pristine RuAl(110), ordered monolayer of the sulfonic acid C18H38O3S (R-SO3H → RSO3* + ½ H2, R = octadecyl), 3.19 molecules per nm², 2 per cell | optB88-vdW on rev-vdW-DF2 geometries (remark: not checked against measurements; r2SCAN+rVV10's magnetism here may be an artefact; noisy by about 0.05 eV) | bare-surface work function Φ_0: 4.92 eV
(110) face of bare niobium, ordered monolayer of the carboxylic acid C19H38O2 (R-COOH → RCOO* + ½ H2, R = octadecyl), 3.72 molecules per nm², 2 per cell | BEEF-vdW on rev-vdW-DF2 geometries (remark: not checked against measurements) | bare-surface work function Φ_0: 4.67 eV
bare Rh(111), ordered monolayer of the alkyne C12H5F17 (R-C≡CH → RCC* + ½ H2, R = 1H,1H,2H,2H-perfluorodecyl), 3.22 molecules per nm², 2 per cell | optB88-vdW on rev-vdW-DF2 geometries (remark: not checked against measurements; noisy by about 0.05 eV) | bare-surface work function Φ_0: 5.46 eV
(111) face of bare iridium, ordered monolayer of the phosphonic acid C11H25O4P (R-PO(OH)2 → RPO3H* + ½ H2, R = 11-hydroxyundecyl), 3.93 molecules per nm², 1 per cell | BEEF-vdW on rev-vdW-DF2 geometries (remark: not checked against measurements) | bare-surface work function Φ_0: 5.71 eV
(111) face of bare aluminum, ordered monolayer of the carboxylic acid C8H8O2 (R-COOH → RCOO* + ½ H2, R = benzyl), 4.84 molecules per nm², 2 per cell | optB88-vdW on rev-vdW-DF2 geometries (remark: not checked against measurements; noisy by about 0.05 eV) | bare-surface work function Φ_0: 4.21 eV
(111) face of bare gold, ordered monolayer of the amine C12H27N (R-NH2 → RNH2*, R = dodecyl), 5.49 molecules per nm², 2 per cell | optB88-vdW on rev-vdW-DF2 geometries (remark: not checked against measurements; noisy by about 0.05 eV; without the herringbone reconstruction) | bare-surface work function Φ_0: 5.49 eV
theta-TaN(0001) terminated by Ta, ordered monolayer of the amine C12H27N (R-NH2 → RNH2*, R = dodecyl), 3.84 molecules per nm², 2 per cell | optB88-vdW on rev-vdW-DF2 geometries (remark: not checked against measurements; noisy by about 0.05 eV) | bare-surface work function Φ_0: 5.26 eV
(100) face of bare copper, ordered monolayer of the alcohol C10H5F17O (R-OH → RO* + ½ H2, R = 1H,1H,2H,2H-perfluorodecyl), 2.63 molecules per nm², 1 per cell | optB88-vdW on rev-vdW-DF2 geometries (remark: not checked against measurements; noisy by about 0.05 eV) | bare-surface work function Φ_0: 4.84 eV
bare RuO2(110), ordered monolayer of the amine C4H11N (R-NH2 → RNH2*, R = butyl), 5.1 molecules per nm², 2 per cell | optB88-vdW on rev-vdW-DF2 geometries (remark: not checked against measurements; r2SCAN+rVV10's magnetism here may be an artefact; noisy by about 0.05 eV) | bare-surface work function Φ_0: 5.75 eV
bare β-Mo2N-type tetragonal W2N(001), ordered monolayer of the thiol C10H5F17S (R-SH → RS* + ½ H2, R = 1H,1H,2H,2H-perfluorodecyl), 3.64 molecules per nm², 2 per cell | optB88-vdW on rev-vdW-DF2 geometries (remark: not checked against measurements; noisy by about 0.05 eV) | bare-surface work function Φ_0: 4.24 eV